Computed values

With r2SCAN, we obtain for Y4C2TeS [P-6m2] a states at the Fermi level per eV per atom of its element (Y 4d) of 0.15, a states at the Fermi level per eV per atom of its element (C 2p) of 0.041, a states at the Fermi level per eV per atom of its element (Te 5s) of 0.001, a states at the Fermi level per eV per atom of its element (Te 5p) of 0.26 and a states at the Fermi level per eV per atom of its element (S 3p) of 0.013.

With r²SCAN+rVV10 shifted to the HSE06 gap, we obtain for CsSnSe₃ [P1̄, No. 2] a refractive index at 589 nm (at 4° from b) of 2.39, a refractive index at 589 nm (at 16° from a) of 2.82 and a refractive index at 589 nm (nearly perpendicular to the ab plane) of 3.03.